Calculations on SiH2Cl2 adsorption complex on hydroxylated m-ZrO2(-111) (2.3 terminal OH/nm², 2.3 bridging OH/nm², 2.3 H2O/nm²) (adsorbed as the whole molecule, 0.75 per square nanometre) with r2SCAN+rVV10 (remark: not checked against measurements; partly dissociated, with a bond stretched by over 18%; at best metastable, as a reacted form is lower in r2SCAN+rVV10; a bond of the surface opens) yield an adsorption energy, negative when adsorption is favourable of -1.40 eV.
Calculations on Ti(CH3)2(a) → Ti(CH2)(CH3)(a) + H(a) on Ti5Si3(0001)-Si/Ti with harmonic transition-state theory on rev-vdW-DF2 (remark: this method missed its lab check on barriers; the program warned about an electronic state) yield a log10 of the forward rate coefficient in s⁻¹ at 200 °C of 7.0, a log10 of the forward rate coefficient in s⁻¹ at 300 °C of 8.0, a log10 of the forward rate coefficient in s⁻¹ at 400 °C of 8.8 and a 300 °C reverse rate constant per site at unit coverages, log10(k/s⁻¹) of -0.4.
With r2SCAN+rVV10 + SOC, we obtain for substitutional Co on the Hf site in freestanding 1T-HfSe2 monolayer (remark: such values missed their lab check) a (−/2−) thermodynamic transition level above the valence band edge of 0.85 eV, a (−/2−) thermodynamic transition level below the conduction band edge of -0.07 eV and a (-1/-2) transition level referenced to vacuum of -4.87 eV.
Calculations on a free-standing 0.74 nm diameter [2-1-10] nanowire of Re [P63/mmc] (8 atoms per repeat) with RPBE on rescaled r2SCAN geometries (remark: partly reconstructed from the ideal cut) yield a density of states at the Fermi level of 1.23 states/(eV atom).
Calculations on a nearest-neighbor W_Hf–Vac_O pair in m-HfO2 (O site, CN = 4 (Hf), d_avg = 2.20 Å, M = 2 μB (q = +2), 1 μB (q = +1), metastable at q = +2) with HISS + one-dimensional multiphonon theory with HSE06 coupling (remark: other routes probably dominate; such values missed their lab check badly, and real capture can be far faster) yield an electron trapping cross-section at 300 K, direct multiphonon mechanism, trap charge +2 before capture of 8.5e-21 cm².
Calculations on a C atom (in a molecule with no bond to the surface; bonded to H, 2 C and Ru; one of 8 alike) of intact adsorbed Ru(EtCp)2 on amorphous InGaZnO4 with 6.9 OH per nm² (coverage 0.86 per nm²) with PBEsol ΔSCF on r2SCAN+rVV10 geometries (remark: not checked against measurements; one small patch, and a learned potential made the glass; the surface is metastable, as it has a lower form) yield a core-level C 1s binding-energy shift (relative to C bonded to H, 2 C and Ru in gaseous Ru(EtCp)2, a mean over 8 such atoms) of -0.66 eV.
Calculations on a nearest-neighbor P_Si–Vac_Si pair in 3C-SiC [F-43m] (3C phase, 0 charge state, spin-3/2 state, near-Cs symmetry) with HSE06 yield a spin population summed over all C atoms of 2.87 electrons, a spin population summed over all P atoms of 0.01 electrons and a spin population summed over all Si atoms of 0.12 electrons.
Calculations on the band of the symmetric Mo-Cl stretch of Cl bonded to Mo (mixed with the Mo-S stretch of SH bonded to Mo; one mode per cell) at the reacting site after the step O-MoCl4* + H2S → O-MoCl3(SH)* + HCl (earlier: MoCl5 binds at O-H and loses Cl as HCl) on Q³ α-cristobalite SiO2(101) surface (4.9 SiOH nm⁻²) (cell covering 1.6 square nanometres) with rev-vdW-DF2 (remark: such values missed their lab check in r2SCAN+rVV10; the product may have lower forms) yield a ν̃_harm of 386 cm⁻¹.
With rev-vdW-DF2//r2SCAN+rVV10, we obtain for the reaction C (adatom) + Ge (top layer) → C (top layer) + Ge (adatom) (an adatom's exchange into the top layer) on adsorbate-free Ge(001)-(2×1) (cell cross-section 2.56 nm² parallel to the surface) (remark: not checked against measurements) an E_act, greatest rise from an energy minimum to a first-order saddle point of 0.16 eV.
Calculations on a-Ga-Zn-O (Ga:Zn = 2:1) containing an F_i defect (site-averaged value) with HISS (remark: a learned potential made the glass; not checked against measurements; a lower hop is often missed; one hop doesn't show how mobile it is) yield a lowest energy barrier for one F jump between sites at charge state -1 of 0.76 eV.
With r²SCAN, we obtain for Hf0.25Zr0.75O2:Y (Pca2₁, 12.5% cation-site substitution, 3.12% of O sites vacant for charge balance) (fully relaxed, one Zr21Hf7Y4O62 SQS, uniform switching through the tetragonal P4_2/nmc structure) (remark: the same calculation in r2SCAN+rVV10 missed its lab check; a more distorted form of the stress-free polar phase is lower; real films switch at far lower fields) an intrinsic coercive field from max. dE/dP along the path, forward switching of 7.9 MV/cm and an intrinsic E_c from the steepest slope of the path (backward) of 7.8 MV/cm.
With LAK on r2SCAN geometries, we obtain for an O atom (bonded to 2 In and 1 Ga; 2.69 Å from the defect) at an O vacancy holding two H (charge +2; as one H on metal and a hydroxyl; the missing O was bonded to 4 In; nearest metals In at 2.1 Å, In at 2.2 Å, In at 2.5 Å, In at 2.6 Å and Ga at 3.6 Å) in amorphous In-Ga mixed oxide with a molar In-to-Ga ratio of 2:1 (remark: such values missed their lab check; a learned potential made the glass) an electric quadrupole coupling constant C_Q of the O-17 nucleus of 5.60 MHz.
Calculations on a nearest-neighbor Si_Al–Vac_As pair in AlAs (lowest-energy configuration for each charge state) with HSE06 (remark: the pair may not be bound; not checked against measurements) yield a lowest principal value of the force dipole tensor at defect charge q = +2, Fermi level at the top of the valence band (positive when it dilates the crystal) of -0.2 eV, a second-largest principal value of the elastic dipole tensor P_ij at q = +2 with the Fermi level at the valence band edge (positive sign for expansion) of -0.2 eV and a highest principal component of the elastic dipole tensor, P_max (charge state +2, Fermi level at the valence band maximum, positive for expansion of the host) of 0.4 eV.
Calculations on Ni_Ge in rutile GeO2 [P4_2/mnm] (spin magnetic moments of 1 and 2 μB in charge states -1 and -2, respectively) with DD-r2SCAN (remark: a lower electronic state was found; such barriers missed their lab check, and real ones can be far lower) yield a classical barrier for electron capture at charge state -1 (configuration-coordinate diagram) of 0.42 eV, an electron capture barrier from Marcus theory (initial charge state -1) of 0.49 eV and a Marcus barrier for hole capture in charge state -2 of 0.39 eV.
With HSE06 on r2SCAN geometries, we obtain for an Cd atom dissolved interstitially in amorphous Si3N4 (mean over the most stable site of each cell) (remark: not checked against measurements; a learned potential made the glass; the guest binds to a flaw of the glass in some cells) a (2+/0) thermodynamic transition level above the valence band edge of 1.92 eV.
With ωB97M-V without VV10//ωB97X-D3(BJ), we obtain for gaseous TeH(NEt2) (name: (diethylamido)hydridotellurium) (remark: not checked against measurements) an isotropic static electronic polarizability of 14.9 Å³.